Calculated properties

| Compound | Space group | Case | Method | Remark | Surface energy γ [J/m2] |
|---|---|---|---|---|---|
| (001)-oriented ZrRh8Sb2 surface | Immm, #71 | 6.1 Å thick film | DFT-PBEsol | - | 1.96 |
| (100)-oriented MgYAl4 surface | Immm, #71 | 11.2 Å thick film | DFT (LDA) | doubtful: it includes the strain energy of another functional's geometry | 1.23 |
| (100)-oriented uranic oxide surface | P212121, #19 | 13.0 Å thick film | MACE-MPA-0 (machine-learned potential) | - | 0.65 |
| (100)-oriented stannous sulfide surface | I4/m, #87 | 16.6 Å thick film | DFT-r2SCAN | - | 0.07 |
| (100)-oriented ZrInTe surface | I4/mmm, #139 | 6.0 Å thick film | MACE-MPA-0 (machine-learned potential) | - | 0.78 |
| (110)-oriented YRhPdZn surface | F-43m, #216 | 4.5 Å thick film | DFT-HSE06 | doubtful: it includes the strain energy of another functional's geometry | 1.04 |
| (11-20)-oriented LiCrSe2 surface | R-3m, #166 | 7.3 Å thick film | DFT-HSE06 | doubtful: it includes the strain energy of another functional's geometry | 0.79 |
| (100)-oriented La4YSn3 surface | I4/mcm, #140 | 12.4 Å thick film | DFT-PBEsol | - | 1.03 |